orthorhombic GdAuSnTe3 (Cmcm, #63)
functional: r2SCAN+rVV10
convex hull distance ΔE_hull: 60 meV per atom
cohesive energy: 3.92 eV per atom
ρ_calc: 8.17 g/cm3
SOC-corrected formation energy: -0.729 eV per atom

Na2PuBr5 (Cmcm)
functional: r2SCAN+rVV10
convex hull distance ΔE_hull: 77 meV per atom
cohesive energy: 3.46 eV per atom
ρ_calc: 4.08 g/cm3
SOC-corrected formation energy: -1.772 eV per atom

BaAg2S2 (I4/mmm)
functional: DFT (r2SCAN)
convex hull distance ΔE_hull: 44 meV per atom
cohesive energy: 3.77 eV per atom
ρ_calc: 6.09 g/cm3

monoclinic RbPa2SbS8 (Cm, #8)
functional: r2SCAN+rVV10
convex hull distance ΔE_hull: 2 meV per atom
cohesive energy: 4.83 eV per atom
ρ_calc: 5.07 g/cm3
SOC-corrected formation energy: -1.342 eV per atom